DFT results

Calculations on hexagonal La2Se2HF (space group P-6m2) with PBEsol yield a hole eff. mass (directional harmonic avg.) of 0.992 m_e, a GH of 49.25 GPa, a Hill-averaged Young's modulus of 123.3 GPa, an elastic tensor component C11 of 162.8 GPa, an elastic tensor component C12 of 64.80 GPa and an elastic tensor component C13 of 46.41 GPa.

Calculations on rhombohedral CsAcOSe (space group R3m) with PBEsol (remark: doubtful) yield a hole eff. mass (directional harmonic avg.) of 0.995 m_e.

Calculations on monoclinic ScYTa2O8 (space group P2) with r²SCAN (remark: doubtful) yield a hole eff. mass (directional harmonic avg.) of 2.730 m_e.

Calculations on MgCd2Hg2S5 (space group Imm2) with LDA yield a hole eff. mass (directional harmonic avg.) of 0.208 m_e.

Calculations on monoclinic Li2YSbTe2Se2 (space group P2/m) with PBEsol yield a hole eff. mass (directional harmonic avg.) of 0.240 m_e, a GH of 23.06 GPa, a Hill-averaged Young's modulus of 57.53 GPa, a highest phonon frequency at q = 0 for the cell used in the calculation of 308.0 cm⁻¹, a Poisson's ratio (Hill) of 0.247 and an aggregate compressional wave velocity VP of 3.616 km s⁻¹.

With HSE06+D3(BJ), we obtain for rhombohedral Ge2BiSbSe6 (space group R3) a hole eff. mass (directional harmonic avg.) of 0.259 m_e and an energy relative to the composition-weighted average of GeBiSe3 and GeSbSe3 in their R-3 forms of 0.052 meV atom⁻¹.

With r²SCAN, we obtain for tetragonal MgPb2ZnSe4 (space group P-42m) a hole eff. mass (directional harmonic avg.) of 0.498 m_e.

With r²SCAN+D3(BJ), we obtain for hexagonal BaPdO3 (space group P6_322) a hole eff. mass (directional harmonic avg.) of 2.194 m_e.